First-principles data

DFT-r2SCAN gives PbSiGe$_2$ (space group No. 6) (ordered, space group P1, 67% unlike pairs) an energy difference ΔE with respect to the Cm ordered configuration of 26.80 meV atom⁻¹.

PET-MAD-S 1.6+D3(BJ) (machine-learned potential) predicts that CdTaVO$_6$ (space group No. 2) (ordered, space group P$\bar{1}$, 33% unlike pairs) has an energy difference ΔE with respect to the Cm ordered configuration of -13.58 meV atom⁻¹.

DFT-PBEsol predicts that CdZn3O4 (space group Cm) (P1 order with 46% unlike pairs) has an energy difference ΔE with respect to the Cm ordered configuration of -9.247 meV atom⁻¹.

PET-OMat-S (machine-learned potential) gives Zn$_4$S$_2$SeTe (space group No. 1) (ordered, space group P1, 54% unlike pairs) an energy difference ΔE with respect to the Cm ordered configuration of 0.180 meV atom⁻¹.

DFT-PBE predicts that ordered Ta$_{0.25}$Nb$_{0.75}$P (space group No. 1) (ordered, space group P1, 44% unlike pairs) has an energy difference ΔE with respect to the Cm ordered configuration of 0.002 meV atom⁻¹.

DFT-r2SCAN predicts that Sc2GeSiO7 (space group C2/m) (C2/m order with 0% unlike pairs) (remark: doubtful: it includes the strain energy of another functional's geometry) has an energy difference ΔE with respect to the Cm ordered configuration of 1.826 meV atom⁻¹.

PBEsol+D3 predicts that ordered Al$_{0.5}$Ga$_{0.5}$As (space group No. 8) has an energy difference ΔE with respect to the Cm ordered configuration of -0.528 meV atom⁻¹.

PET-OMAD-S (machine-learned potential) predicts that InGa$_3$AlN$_5$ (space group No. 1) (ordered, space group P1, 60% unlike pairs) has an energy difference ΔE with respect to the Cm ordered configuration of 11.22 meV atom⁻¹.